Q: What does r²SCAN+rVV10 give for a substrate-free ZrO2 film 7 cation layers thick, cut parallel to the (110) plane of the tetragonal P42/nmc crystal (pristine surface, indexed using lattice parameters 3.6, 3.6 and 5.2 Å) (remark: not checked against measurements; it may have no barrier to the lower form; only metastable)?
A: The surface stress f_xx (x along the 5.08 Å cell edge, tensile > 0) is 4.13 N/m, the diagonal component of the surface stress tensor perpendicular to the 5.08 Å lattice vector (tension taken as positive) is 7.39 N/m and the surface shear stress magnitude along the 5.08 Å cell vector is 6.00 N/m.

Task: estimate the LAK on r²SCAN geometries result for an O atom (bonded to 3 In and 1 Ga; 2.92 Å from the defect) at an O vacancy holding one H (charge -1; as H on metal; the missing O was bonded to 2 In and 1 Ga; nearest metals Ga at 1.5 Å, In at 1.7 Å, In at 2.3 Å, Ga at 3.8 Å and In at 3.9 Å) in amorphous indium gallium zinc oxide with an atomic ratio of In:Ga:Zn = 2:1:1 (remark: such values missed their lab check; a learned potential made the glass; metals trap two of the electrons, and in HSE06 such forms are almost never as stable as charge +1).
Answer: C_Q (e²qQ/h) of ¹⁷O 1.44 MHz

Task: estimate the HSE06 on r²SCAN+rVV10 geometries result for N_O at the 180° domain wall on (010) in polar orthorhombic Hf0.5Zr0.5O2 (space group Pca2_1) (with the tetragonal pattern kept and the polar layers in register, cations ordered in planes that alternate along c, at +1% biaxial strain across the polar axis, charge -1, defect at (0.25, 0.75, 0.25) of the non-polar parent's cell, 3-fold O site, one defect per 53 Å² of wall) (remark: not checked against measurements; the wall slides freely from some places; the wall is held partway through a step, so it depends on the defects' spacing; uncorrected for its images' field, which can attract the wall).
Answer: binding energy between defect and domain wall, E_b > 0 for attraction 0.172 eV

Q: What does r²SCAN ΔSCF give for an In atom (with a share of the trapped electrons; neighbours O at 1.99, 2.20 and 2.21 Å; nearest metal Zn at 2.53 Å; 4.02 Å from the defect) at interstitial H (charge -1; as a hydroxyl; nearest metals Zn at 2.1 Å, Ga at 2.3 Å, Ga at 2.5 Å, In at 2.9 Å and In at 3.2 Å) in amorphous InGaZnO4 (cooled at 270 K/ps) (remark: not checked against measurements; a learned potential made the glass; metals trap two of the electrons, and in HSE06 such forms are almost never as stable as charge +1; includes a lasting rearrangement of the glass; without the cell's charged background, about 0.2 eV higher per unit of positive charge)?
A: The indium 3d core-level binding energy minus its mean value in the film without defects is -0.06 eV.

Q: What does ωB97M-V//r²SCAN+rVV10 give for the reaction phenol → OPh* + H* (by O-H scission, opening one of the surface's Si-O bonds) on amorphous SiO2 with 4.1 OH per nm² (1.45 nm² cell) (remark: not checked against measurements; one patch of a glass that a learned potential made; the slab has a lower form)?
A: The adsorbed-product state energy with respect to the isolated reactants is -0.91 eV.

Task: estimate the r2SCAN result for a Hf_Al center in L12 Al3Sc (remark: not checked against measurements).
Answer: V_rel 11.9 Å3, min. slope of formation energy vs. (001) in-plane biaxial tensile strain across orientational variants of the defect -123 meV/%, biaxial strain coefficient of the defect formation energy ((001) plane, tensile positive), highest value over all orientations -88 meV/%, strain derivative of the defect formation energy for uniaxial stress along [100] (tensile strain positive), minimum over defect orientations -65 meV/% and dE_f/dε for uniaxial stress ∥ [100] (ε > 0 in tension, max. over orientations) -37 meV/%

Task: estimate the ωB97X-D3(BJ) result for the TS of the addition channel leading to Mo(HCOO)(OH)Br2 in the gas-phase reaction of MoO2Br2 with HCHO (step 1 of 2 on the triplet surface).
Answer: H-C bond length (bond that breaks during the reaction) 1.10 angstrom, hydrogen-carbon bond order from Mayer analysis for the bond that the reaction breaks 0.92, d(H–O) for the bond formed by the reaction 2.34 angstrom, MBO(H–O) for the bond formed during the reaction 0.00, d(C–O) for the bond formed by the reaction 3.93 angstrom and MBO(C–O) for the bond formed during the reaction 0.00

Task: estimate the rev-vdW-DF2 result for SiHCl3 on Ni-terminated δ-Ni2Si(100), indexed with b < a < c (remark: some starts fell apart, so it may be short-lived).
Answer: change in zero-point vibrational energy (ZPVE) upon adsorption -0.03 eV, net adsorbate charge (Bader partitioning of the electron density) -0.15 e, work function change upon adsorption at one adsorbate per 1.05 nm² 0.46 eV and largest harmonic frequency of the adsorbed species 1837 cm-1

Q: What does r²SCAN+rVV10 give for the etch step HF(g) → F (on 3 Co) + H (on 3 Co) (HF breaking its H-F bond) on bare Co(0001) (0.84 nm² cell)?
A: The ZPE(TS) − ZPE(adsorbed state) is -0.15 eV, the ΔZPE of the transition state relative to the separated reactants is -0.12 eV, the zero-point energy change upon adsorption prior to reaction is 0.03 eV and the zero-point correction to ΔE_r, infinitely separated reactants to product is -0.03 eV.

Task: estimate the DD-PBE0 result for a substitutional nitrogen impurity (N_O) in amorphous In-Ga-Zn-O of composition In:Ga:Zn = 1:3:2 (E_F = E_C, μ = ½E(N2) and ½E(O2), site with original d(O–Ga) = 1.84 Å, d(O–Zn) = 1.88 Å, d(O–In) = 2.22 Å) (remark: a learned potential made the glass; not checked against measurements, and a related check on crystals missed; a single hole may be bound too weakly; one site in one model).
Answer: ΔE_f (charge 0) 4.51 eV

Task: estimate the r²SCAN+rVV10 result for one Au atom on free-standing pristine monolayer 1H-WS2 (remark: not checked against measurements).
Answer: through-plane migration barrier across the sheet from the landing site 7.14 eV

Task: estimate the r²SCAN+rVV10 result for monoclinic (P21/c) HfO2 with Al on 6.25% of the cation sites and F on 3.12% of the anion sites (stress-free, one quasi-random Hf30Al2O62F2 cell).
Answer: Born effective charge Z* of Al (average) 3.40 e, Born effective charge Z* of Hf (average) 5.09 e, Born effective charge Z* of O (average) -2.53 e and Born effective charge Z* of F (average) -1.49 e

Task: estimate the HISS result for an N dangling bond (backed by two Si) near the interface of Si3N4 on the polar faces of Al0.25Ga0.75N (2.4 Å into the amorphous Si3N4 from interface 2, the N face, (000-1), of Al0.25Ga0.75N against Si3N4, total charge 0, reaction: N• + H2 → N-H + H) (remark: one path at one site in one model; the released atom ends up bonded, not free; not checked against measurements).
Answer: E_IS − E(DB⁰) − E(H2, gas) 0.31 eV, TS energy referenced to the separated reactants, neutral dangling bond and gas-phase H2 1.35 eV and energy of the separated products relative to the separated reactants 0.23 eV

Task: estimate the transition-state theory on rev-vdW-DF2//r²SCAN+rVV10 result for the reaction O-H* + Hf(MeCp)2Me2 → O-Hf(MeCp)2Me* + CH4 (Hf(MeCp)2Me2 = dimethylbis(methylcyclopentadienyl)hafnium) on amorphous HfO2 with 6.7×10¹⁴ OH/cm² (at a gas pressure of 10 Pa, in a 1.19 nm² simulation cell) (remark: this method missed its lab check on sticking probabilities; a higher saddle may lie on the way; an approximate top, which may be no true saddle; crowded by its periodic images; one patch of a glass that a learned potential made).
Answer: log10(r_net / s⁻¹) per site at 150 °C, competing reactions neglected -0.1, log10(r_net / s⁻¹) per site at 250 °C, competing reactions neglected -0.7, log10(r_net / s⁻¹) per site at 350 °C, competing reactions neglected -1.1 and log10(r_net / s⁻¹) per site at 450 °C, competing reactions neglected -1.3

Q: What does r2SCAN give for oxygen vacancy near the a-La2O3/a-SiO2 interface (0.5 Å into the amorphous La2O3 from interface 1, total charge +1, reaction: H in the O vacancy → the vacancy + H on a nearby anion) (remark: one path at one site in one model; only H's modes are counted; not checked against measurements)?
A: The ZPE(TS) − ZPE(initial state), H isotope is -0.088 eV, the zero-point energy correction to the forward activation energy, with deuterium is -0.063 eV, the ZPE(transition state) − ZPE(final state) for hydrogen is -0.146 eV, the zero-point shift of the backward barrier, ²H is -0.103 eV, the ZPE correction to the reaction energy (H) is 0.057 eV and the zero-point vibrational energy (ZPVE) correction to the energy of reaction, deuterium case is 0.041 eV.

Task: estimate the optB88-vdW//rev-vdW-DF2 result for CO2 on O-precovered Rh(211) (15.0 O/nm²) (1.07 nm² of surface per periodic cell) (remark: the same calculation in rev-vdW-DF2 missed its lab check on clean surfaces; the surface itself rearranges; the search may have missed a lower arrangement of the layer).
Answer: binding energy to the surface (negative if bound) -0.32 eV